Simulation summary

formula	symmetry	case	method	remark	surface formation energy [J/m^2]
MoRu6Al5	Immm	(001) surface, 6.3 Å film	r²SCAN+D3(BJ)	-	2.85
LaRhGe(110) slab	I4$_{1}$md, no. 109	7.6 Å thick film	HSE06 hybrid DFT	doubtful: it includes the strain energy of another functional's geometry	1.14
La$_{2}$Ni$_{2}$Ga(100) slab	C2/c, no. 15	13.6 Å thick film	r²SCAN+rVV10	-	1.08
PtGaS(100) slab	P2$_{1}$, no. 4	11.0 Å thick film	OFR2	doubtful: it includes the strain energy of another functional's geometry	0.64
Pd3Ge	Pnma	(010) surface, 3.9 Å film	HSE06 hybrid DFT	doubtful: it includes the strain energy of another functional's geometry	1.50
In2S	P31m	(10-10) surface, 17.1 Å film	HSE06 hybrid DFT	doubtful: it includes the strain energy of another functional's geometry	0.21
MgHf$_{2}$Pt$_{4}$Zn(10-10) slab	R-3m, no. 166	5.2 Å thick film	DFT (PBEsol)	-	1.50
B19 VPt(001) slab	Pmma, no. 51	4.7 Å thick film	r2SCAN meta-GGA	-	2.08